Simulation summary

formula & symmetry & system & measured & theory & remark & result \\
\hline
ilmenite-type magnesium metagermanate & R-3 & - & MgGeO3 (phase not stated): formation enthalpy -1208.3 kJ/mol (298 K) & r2SCAN+D3(BJ) & doubtful: it includes the strain energy of another functional's geometry & enthalpy of formation -2.40 eV atom⁻¹ \\
InCu2Sn4 & R-3m & - & - & r2SCAN meta-GGA & - & density 7.408 g/cm³; mean distance to the closest neighbouring atom 2.754 Å; unit cell dimension a 4.479 Å; unit-cell edge length c 27.74 Å; mean bond length between the In site and its 8 nearest neighbours 3.027 Å \\
rhombohedral CsBiSeTe & R3m & - & - & r2SCAN meta-GGA & - & average electron effective mass 0.18 m_e \\
orthorhombic GaAlBAs$_{3}$ & Imm2 & - & - & r2SCAN meta-GGA & without LO-TO splitting & top zone-centre optical mode 590 cm^-1 \\
cubic YRhPtZn & F-43m & - & - & PBEsol+SOC & - & mean density of states in a window of roughly ±0.2 eV centred on E$_{F}$ 0.492 states/eV per atom; average Fermi velocity 4.043 10⁵ m/s \\
monoclinic ZrSn$_{3}$S$_{6}$Se$_{2}$ & C2/m & - & - & B3PW91 & - & computed band gap 1.51 eV \\
orthorhombic calcium trisulfide & Aea2 & - & - & BLYP & doubtful & average ε$_{∞}$ 5.904; polarization-averaged long-wavelength refractive index 2.430 \\
orthorhombic Ti$_{4}$NiAg & Cmmm & - & - & r2SCAN+rVV10 & - & mean density of states in a window of roughly ±0.2 eV centred on E$_{F}$ 0.658 states/eV per atom \\
hexagonal YScCS & P6$_{3}$mc & - & - & mBEEF & - & atomic volume 17.4 Å^3/atom \\
La2AsTe & R-3m & +1% biaxial strain in the (11-20) plane, other dimensions held & - & HSE06 hybrid DFT & - & lowest optical phonon frequency at Γ (imaginary shown as negative) 94.08 cm^-1 \\
hexagonal BaRh$_{2}$Cu$_{3}$ & P6/mmm & - & - & HSE06 hybrid DFT & - & single-crystal elastic constant C33 200.1 GPa; single-crystal elastic constant C44 48.97 GPa; Hill-averaged Poisson ratio 0.349; isotropic aggregate V$_{P}$ 4.049 km s⁻¹; transverse acoustic velocity v$_{T}$ in polycrystalline form 1.951 km s⁻¹; Debye temperature from elastic constants 255.2 K \\
orthorhombic In$_{3}$AlAs$_{3}$Sb & Pmm2 & - & - & GGA-PBEsol & - & atomic volume 28.1 Å^3/atom \\
Al4N3P & Pm & - & - & DFT-LDA & - & directionally averaged hole effective mass (harmonic mean) 0.368 m_e \\
tetragonal HfRh$_{2}$Cu & P4/mmm & - & - & GGA-PBEsol & - & single-crystal elastic constant C13 184.1 GPa; single-crystal elastic constant C33 295.4 GPa; single-crystal elastic constant C44 120.8 GPa; Hill-averaged Poisson ratio 0.309; isotropic aggregate V$_{P}$ 5.125 km s⁻¹; transverse acoustic velocity v$_{T}$ in polycrystalline form 2.692 km s⁻¹ \\
rhombohedral CsICl$_{6}$ & R-3m & - & - & GGA-PBEsol & - & average ε$_{∞}$ 3.926; polarization-averaged long-wavelength refractive index 1.981; linear birefringence (e-ray index minus o-ray index) 0.153 \\
MgHgS2 & R-3m & - & - & r2SCAN meta-GGA & without LO-TO splitting & top zone-centre optical mode 389 cm^-1 \\
Li2MgBr3Cl & Amm2 & - & - & HSE06 hybrid DFT & - & average electron effective mass 0.34 m_e \\
rhombohedral PtNiGe$_{2}$Si$_{2}$ & R-3m & uniaxially strained by +2.4% along [0001] & - & r2SCAN meta-GGA & - & lowest optical phonon frequency at Γ (imaginary shown as negative) 54.90 cm^-1 \\
trigonal Zr$_{3}$Pt$_{2}$ & P-3m1 & - & - & rSCAN & - & enthalpy of formation -0.77 eV atom⁻¹ \\
Cs2SbOF5 & I4mm & - & - & DFT-LDA & - & computed band gap 3.11 eV \\
orthorhombic Mg$_{3}$Co$_{2}$Cu & Cmmm & - & - & HSE06 hybrid DFT & - & computed band gap 0.00 eV \\
cubic Sc$_{6}$SiGeC$_{2}$ & Fm-3m & (001) biaxial strain, ε$_{∥}$ = +1.6%, ε$_{⊥}$ = 0 & - & r2SCAN meta-GGA & - & lowest optical phonon frequency at Γ (imaginary shown as negative) 75.47 cm^-1 \\
tetragonal zinc sulfide & P4$_{2}$/mnm & - & ZnS (phase not stated): static permittivity 8.3 (300 K) & r2SCAN meta-GGA & - & static ε$_{r}$ 8.2 \\
trigonal NbSnSSe$_{3}$ & P3m1 & - & - & PBEsol+DMFT & - & maximum long-time d-shell magnetic moment in the paramagnetic phase 0.297 Bohr magnetons; max. instantaneous d moment 1.718 Bohr magnetons; quasiparticle mass renormalisation 1.162 \\
orthorhombic CaLaCd$_{2}$Si$_{2}$ & Imm2 & - & - & HSE06 hybrid DFT & - & mean density of states in a window of roughly ±0.4 eV centred on E$_{F}$ 0.423 states/eV per atom \\
orthorhombic indium niobate & Cmcm & - & - & r2SCAN meta-GGA & - & lowest optical phonon frequency at Γ (imaginary shown as negative) 110.8 cm^-1; average ε$_{∞}$ 3.632; polarization-averaged long-wavelength refractive index 1.906 \\
orthorhombic Hg$_{4}$PbSe$_{4}$Te & Imm2 & - & - & HSE06 hybrid DFT & - & computed band gap 0.48 eV \\
trigonal SnTiSe$_{2}$Te$_{2}$ & P3m1 & - & - & r2SCAN+D3(BJ) & - & enthalpy of formation -0.63 eV atom⁻¹ \\
rhombohedral Sc$_{2}$SnS & R-3m & - & - & HSE06 hybrid DFT & doubtful: it includes the strain energy of another functional's geometry & enthalpy of formation -1.31 eV atom⁻¹ \\
rhombohedral BaPdZnIn & R3m & - & - & PET-MAD-S 1.6 (machine-learned potential) & - & atomic volume 26.8 Å^3/atom \\
trigonal AuAg$_{2}$Sn & P3m1 & - & - & GGA-PBEsol & - & atomic volume 18.8 Å^3/atom \\
trigonal Hf$_{2}$N$_{2}$Se & P-3m1 & - & - & HSE12 & - & computed band gap 1.69 eV \\